According to r²SCAN, Nb2CSe [P63/mmc] has a CIELAB lightness L* of 78, a colour parameter a* of 1, a b* (CIELAB color) of 16 and a CIELAB chroma C* of 16.

At the r²SCAN level, SnRh5Sc2B2 [P4/mbm] shows a CIELAB lightness L* of 76, a colour parameter a* of -2, a b* (CIELAB color) of 7 and a CIELAB chroma C* of 7.

According to r²SCAN, SnPd2Y2 [Cmmm] has a CIELAB lightness L* of 75, a colour parameter a* of 3, a b* (CIELAB color) of 0.00 and a CIELAB chroma C* of 3.

According to r²SCAN, CeCm4O10 [I4/mmm] has a CIELAB lightness L* of 52, a colour parameter a* of -6, a b* (CIELAB color) of 6 and a CIELAB chroma C* of 9.

According to r²SCAN, Ga2PtSr2 [C2/m] has a CIELAB lightness L* of 83, a colour parameter a* of -4, a b* (CIELAB color) of 15 and a CIELAB chroma C* of 15.

At the r²SCAN level, Pd3Ni4W [I4/mmm] shows a CIELAB lightness L* of 85, a colour parameter a* of -1, a b* (CIELAB color) of -1 and a CIELAB chroma C* of 1.

At the r²SCAN level, RhGa2Al6 [P-62m] shows a CIELAB lightness L* of 88, a colour parameter a* of -2, a b* (CIELAB color) of 2 and a CIELAB chroma C* of 2.

At the r²SCAN level, SnIn5Mg8 [I-4] shows a CIELAB lightness L* of 92, a colour parameter a* of 0.00, a b* (CIELAB color) of 0.00 and a CIELAB chroma C* of 1.

At the r²SCAN level, Fe15Rh [Pm-3m] shows a CIELAB lightness L* of 78, a colour parameter a* of 0.00, a b* (CIELAB color) of 4 and a CIELAB chroma C* of 4.

At the r2SCAN+rVV10 level, Cu2Bi2SrO4Te2 [I4/mmm] shows a CIELAB lightness L* of 42, a colour parameter a* of -3, a b* (CIELAB color) of -18 and a CIELAB chroma C* of 18.

At the r²SCAN level, Zr5Sb [C2/m] shows a CIELAB lightness L* of 78, a colour parameter a* of 3, a b* (CIELAB color) of 1 and a CIELAB chroma C* of 3.

At the r²SCAN level, In4PtRhBa2 [Amm2] shows a CIELAB lightness L* of 75, a colour parameter a* of 3, a b* (CIELAB color) of 1 and a CIELAB chroma C* of 3.

According to r²SCAN, PtNiTiMg [F-43m] has a CIELAB lightness L* of 75, a colour parameter a* of 9, a b* (CIELAB color) of -2 and a CIELAB chroma C* of 9.

At the r²SCAN level, GaTa2Zr [Cmcm] shows a CIELAB lightness L* of 76, a colour parameter a* of 0.00, a b* (CIELAB color) of 5 and a CIELAB chroma C* of 5.

According to r²SCAN, PtCa2P [Amm2] has a CIELAB lightness L* of 67, a colour parameter a* of -1, a b* (CIELAB color) of 1 and a CIELAB chroma C* of 1.

According to r²SCAN, CrW2V [Fm-3m] has a CIELAB lightness L* of 80, a colour parameter a* of 0.00, a b* (CIELAB color) of -1 and a CIELAB chroma C* of 1.